{"formula": "Zr3SnPb2O9", "sg": "Cmmm", "xc": "HSE06", "onset of strong absorption (10 per μm) [eV]": 3.991, "reflectance at 589 nm [%]": 18.76, "refractive index at 589 nm": 2.528, "extinction coefficient at 589 nm": 0.000, "refractive index at 193 nm": 2.713, "extinction coefficient at 193 nm": 1.756}